Calculated properties

When triclinic Ni19 O20 Os1 [P-1] is calculated with r²SCAN+U, the net spin moment is 0.03 μB/atom. When monoclinic Mg1 P4 Zn1 [P2<sub>1</sub>/c] is calculated with r2SCAN meta-GGA, the shear elastic modulus is 33 GPa and the elastic modulus is 85 GPa. We ran HSE06 hybrid DFT on trigonal Al10 Be1 C4 N12 Si5 [P3m1] and found that its calculated minimum direct energy gap is 4.31 eV, its ρ is 3.27 g cm⁻³ and its ΔE vs. competing phases is 38 meV per atom. When BiGaO3 [R-3] is calculated with HSE06+D3, the volume is 14.2 Å³ per atom. We ran r2SCAN meta-GGA on orthorhombic Co3 Ni1 [Pmma] and found that its highest magnetic moment on any atom is 1.98 Bohr magnetons, its saturation magnetization is 1.67 T, its magnitude of the spin polarization at the Fermi level is 63 % and its ferromagnetic stabilization energy relative to the lowest competing magnetic order is 49 meV per magnetic atom. When orthorhombic O7 Pb1 Te2 [P2<sub>1</sub>2<sub>1</sub>2<sub>1</sub>] is calculated with r²SCAN+U, the shear elastic modulus is 23 GPa and the elastic modulus is 62 GPa. We ran r²SCAN+U on triclinic As2 Mn1 O6 Si1 [P-1] and found that its calculated minimum direct energy gap is 3.82 eV and its calculated SOC-corrected band gap is 3.76 eV. We ran r2SCAN meta-GGA on the orthorhombic Na2 O1 (001) surface [Pnma] and found that its surface energy σ is 0.51 J/m². We ran RPBE on tetragonal Cs2 Ge3 Pt4 Si1 [P-4m2] (remark: on (001)) and found that its EDL capacitance calculated with the RPBE functional is 11.3 μF/cm² and its zero-charge potential calculated with the RPBE functional is -2.33 V. We ran r²SCAN+rVV10 on the (10-10) surface of Mg9Zn3As4Te6 [P3m1] and found that its surface energy σ is 0.70 J/m². We ran r²SCAN+rVV10 on GaTeCl [Pnnm] and found that its bulk modulus B is 22 GPa. When trigonal Pr3 Rh1 Te4 [P3<sub>2</sub>] is calculated with HSE06 hybrid DFT (remark: 4f levels left out), the calculated bandgap energy is 1.25 eV. We ran r2SCAN meta-GGA on trigonal Gd1 O6 Sc1 Te1 [P321] and found that its bulk modulus B is 139 GPa. When monoclinic Cu1 Li1 Ni2 O8 V2 [C2/m] is calculated with r²SCAN+rVV10, the bulk modulus B is 138 GPa. When cubic Cd1 Te2 [Pa-3] is calculated with r²SCANh, the net spin moment is 0.00 μB/atom. We ran r2SCAN meta-GGA on Ta2Co3Al [R-3m] and found that its volume is 13.2 Å³ per atom.